DFT results

- substrate-free ZrO2 film 6 cation layers thick, cut parallel to the (100) plane of the monoclinic P21/c crystal, in-plane lattice relaxed, with areas as cut, bare: r2SCAN+rVV10 (remark: the same calculation in HSE06 missed its lab check; the k-mesh can miss a band edge) depth of the bulk valence band maximum below the average of the two surface vacuum levels 7.79 eV
- unsupported (001) nanosheet comprising 6 cationic layers of antipolar Pbca-HfO2, indexed on a 10.0 × 5.2 × 5.0 Å cell, with 2 × (O replaced by NH) on each face per 52 Å² cell: one-shot HSE06 on r2SCAN+rVV10 orbitals and geometries (remark: this method missed its lab check; sensitive to the arrangement of H; the k-mesh can miss a band edge) depth of the bulk valence band maximum below the average of the two surface vacuum levels 7.59 eV
- freestanding Hf0.5Zr0.5O2 membrane with (111) faces and 5 cation layers, derived from the centrosymmetric Pbcn polymorph, indexed on a 4.9 × 5.7 × 5.2 Å cell, Hf and Zr in alternate planes, at +3% biaxial strain, bare: one-shot HSE06 on r2SCAN+rVV10 orbitals and geometries (remark: this method missed its lab check; it may have no barrier to the lower form; only metastable; the k-mesh can miss a band edge) ionization energy from the bulk VBM at the positive polar surface 8.16 eV, IE from the bulk valence band edge (P⁻ face) 8.25 eV
- unsupported w-GaN(11-20) film (P6_3mc, 16 cation layers), bare: r2SCAN+rVV10 (remark: the same calculation in HSE06 missed its lab check; the k-mesh can miss a band edge) depth of the bulk valence band maximum below the average of the two surface vacuum levels 6.09 eV
- (100)-oriented freestanding β-Ga2O3 (C2/m) film 6 cation layers thick, indexed on a 12.2 × 3.0 × 5.8 Å cell, 2×1 cell, with 1 × (O replaced by 2 F) on each face per 35 Å² cell: one-shot HSE06 on r2SCAN+rVV10 orbitals and geometries (remark: not checked against measurements; the k-mesh can miss a band edge) E_vac − E_VBM averaged over both surfaces 10.43 eV, depth of the conduction band minimum below the vacuum level, averaged over both faces 6.17 eV, computed bandgap energy (counting any surface states) 4.25 eV
- a free-standing (-111) film of 6 cation layers cut from monoclinic (P21/c) ZrO2, bare, doped with 1 La for Zr and 1 interstitial H per 44 Å² cell, dopants in the middle layers: one-shot HSE06 on r2SCAN+rVV10 orbitals and geometries (remark: not checked against measurements; the k-mesh can miss a band edge) ionization energy (IE) on the side with the higher vacuum energy 7.58 eV, surface ionization potential on the side where the vacuum level lies lower 7.00 eV, electron affinity (E_vac − EC), higher-E_vac face 3.03 eV, electron affinity χ at the face with the lower vacuum level 2.45 eV, computed bandgap energy (counting any surface states) 4.55 eV
- free-standing (100)-cut membrane of rutile-structured TiO2 (P42/mnm) comprising 6 cationic layers, 2×2 cell, with 3 HCl taken up on each face per 54 Å² cell: one-shot HSE06 on r2SCAN+rVV10 orbitals and geometries (remark: not checked against measurements; sensitive to the arrangement of H; the k-mesh can miss a band edge) ionization energy (IE) on the side with the higher vacuum energy 8.66 eV, surface ionization potential on the side where the vacuum level lies lower 8.59 eV
- a free-standing (01-11) film of 6 cation layers cut from hexagonal (P-3m1) La2O3, indexed on a 3.9 × 3.9 × 6.1 Å cell, 2×1 cell, with 3 H2O taken up on each face per 55 Å² cell: one-shot HSE06 on r2SCAN+rVV10 orbitals and geometries (remark: this method missed its lab check; sensitive to the arrangement of H; the k-mesh can miss a band edge) depth of the bulk valence band maximum below the average of the two surface vacuum levels 6.23 eV